According to PET-MAD-S 1.6 (machine-learned potential), CaMg2ZnN (space group P4/mmm) (remark: doubtful: the cell and its end members may not have kept one structure) has an energy of mixing from Ca3ZnN and Mg3ZnN in the Pm-3m structure of -2.272 meV/atom.